First-principles data

formula	symmetry	case	theory	computed band gap [eV]	experiment
hexagonal CrSi2	-	+2.4% uniaxial strain along [0001]	GW (G₀W₀@PBE)	0.6	unstrained CrSi2 (P6222): band gap 0.3 eV (approximate value)
Cu2GaInO4	P-3m1, No. 164	-	vdW-DF-C09	0.4	-